Calculated properties

## Ba₂Ge (space group Pnma)
r2SCAN meta-GGA results
electrons per atom (filled shells, Ba 5p): 6.0
band centre from the valence band top (filled shells, Ba 5p): -14.08 eV
electrons per atom (filled shells, Ge 4s): 1.7
band centre from the valence band top (filled shells, Ge 4s): -7.07 eV
electrons per atom (filled shells, Ge 4p): 4.3
band centre from the valence band top (filled shells, Ge 4p): -0.90 eV

## Hf₃V₈Al (space group R3m)
r2SCAN meta-GGA results
electrons per atom (filled shells, Hf 5d): 3.1
band centre from the Fermi level (filled shells, Hf 5d): -1.44 eV
electrons per atom (filled shells, V 3d): 4.0
band centre from the Fermi level (filled shells, V 3d): -1.25 eV
electrons per atom (filled shells, Al 3p): 2.7
band centre from the Fermi level (filled shells, Al 3p): -2.61 eV

## BiInTe₃ (space group P2₁/m)
r2SCAN+rVV10 results
electrons per atom (filled shells, Te 5s): 1.8
band centre from the valence band top (filled shells, Te 5s): -10.75 eV
electrons per atom (filled shells, Te 5p): 4.3
band centre from the valence band top (filled shells, Te 5p): -2.19 eV

## Ca₃Zn₄Al₇ (space group C2/m)
r2SCAN meta-GGA results
electrons per atom (filled shells, Zn 3d): 9.9
band centre from the Fermi level (filled shells, Zn 3d): -7.74 eV
electrons per atom (filled shells, Al 3p): 2.8
band centre from the Fermi level (filled shells, Al 3p): -3.02 eV

## YRh3Ge2 (space group P63/mmc)
r2SCAN meta-GGA results
electrons per atom (filled shells, Ge 4p): 2.7
band centre from the Fermi level (filled shells, Ge 4p): -3.87 eV

## LaCu4P3 (space group P4/nmm)
r2SCAN meta-GGA results
electrons per atom (filled shells, La 5d): 2.4
electrons per atom (filled shells, La 4f): 0.3
band centre from the Fermi level (filled shells, La 4f): -2.16 eV
electrons per atom (filled shells, Cu 3d): 9.7
band centre from the Fermi level (filled shells, Cu 3d): -3.46 eV
electrons per atom (filled shells, P 3p): 3.9

## ZrCoP (space group P6₃/mmc)
r2SCAN meta-GGA results
electrons per atom (filled shells, Zr 4d): 3.1
band centre from the Fermi level (filled shells, Zr 4d): -2.70 eV
electrons per atom (filled shells, Co 3d): 8.0
band centre from the Fermi level (filled shells, Co 3d): -1.91 eV
electrons per atom (filled shells, P 3p): 3.8
band centre from the Fermi level (filled shells, P 3p): -4.63 eV

## Ni₂Si (space group P6̄2m)
r2SCAN meta-GGA results
electrons per atom (filled shells, Ni 3d): 8.9
band centre from the Fermi level (filled shells, Ni 3d): -2.25 eV
electrons per atom (filled shells, Si 3p): 3.1
band centre from the Fermi level (filled shells, Si 3p): -4.98 eV